Computed values

Calculations on trigonal AgScSe2(10-10) covered by trigonal CaI2(0001), coincidence cell 2 with r2SCAN+rVV10 with HSE06 band edges yield a valence offset (film less substrate) of -1.27 eV and a conduction offset (film less substrate) of 1.66 eV.